DFT results

ordered Cd0.75Zn0.25S in P3m1, No. 156, +1.2% (0001) biaxial strain by PET-OMAD-S (machine-learned potential) → E(ε) − E(0) 2.011 meV per atom, average of the two in-plane principal stresses (tension taken as positive) 1.141 GPa
InGaAlP3 in P3m1, +2% biaxial strain in the (10-10) plane by GGA-PBEsol → E(ε) − E(0) 8.056 meV per atom, average of the two in-plane principal stresses (tension taken as positive) 2.939 GPa
RuNbO4 in Cmmm, +1.5% shear strain between [100] and [010] by MACE-MPA-0 (machine-learned potential) → E(ε) − E(0) 0.226 meV per atom, shear stress σs 0.420 GPa
cotunnite HfO2, -1% (010) biaxial strain by GGA-PBE → E(ε) − E(0) 3.238 meV per atom, average of the two in-plane principal stresses (tension taken as positive) -4.922 GPa
BiGe2S5Sb in Cm, No. 8, under uniaxial strain of -1.5% in the [001] direction by r2SCAN meta-GGA → E(ε) − E(0) 1.111 meV per atom, tension-positive uniaxial stress -0.900 GPa
CIrS4 in P2_1/c, No. 14, under uniaxial strain of +1.5% in the [100] direction by PET-MAD-S 1.6 (machine-learned potential) → E(ε) − E(0) 1.391 meV per atom, tension-positive uniaxial stress 1.658 GPa
alpha-Al2S3, (0001) plane strained biaxially by +2%, remaining dimensions unchanged by PET-MAD-S 1.6 (machine-learned potential) → E(ε) − E(0) 4.442 meV per atom, average of the two in-plane principal stresses (tension taken as positive) 1.559 GPa
Au3Cu3Sn2 in P-6m2, No. 187, -1% (0001) biaxial strain by r2SCAN meta-GGA (remark: doubtful) → E(ε) − E(0) 0.892 meV per atom